DFT (PBEsol) predicts that Pb<sub>3</sub>HgSe<sub>4</sub> [#123] has a cell volume per atom of 27.0 Å³ per atom. PBEsol+SOC gives Li<sub>5</sub>IrO<sub>4</sub> [#12] a net magnetization of 0.08 Bohr magnetons per atom. CHGNet 0.3.0 (machine-learned potential) predicts that SbFeO3 [R3c] (remark: not the ground state; without LO-TO splitting) has a top zone-centre optical mode of 660 1/cm. AM05 predicts that PuFe<sub>3</sub>B<sub>2</sub> [#191] (remark: doubtful) has a cell volume per atom of 10.0 Å³ per atom. DFT (PBEsol) predicts that LuLa<sub>3</sub>O [#221] has a theoretical band gap of 0.00 eV. r2SCAN meta-GGA gives Sc2TiN3 [Cmmm] a lattice parameter a of 4.409 angstrom, a b-axis lattice constant of 13.19 angstrom, a length of lattice vector c of 4.395 angstrom, a density of 4.671 g/cm3 and a nearest-neighbor distance averaged over all atoms of 2.168 angstrom. r2SCAN+D3(BJ) gives C<sub>6</sub>HI<sub>2</sub>N<sub>3</sub>O<sub>6</sub> [#5] (at 1.5 GPa) (remark: doubtful) a hole eff. mass (directional harmonic avg.) of 5.228 m0. r2SCAN+rVV10 gives Ca<sub>2</sub>LiGe<sub>3</sub>Al<sub>4</sub> [#115] a density of states within about 0.2 eV of the Fermi energy of 0.336 states/eV per atom.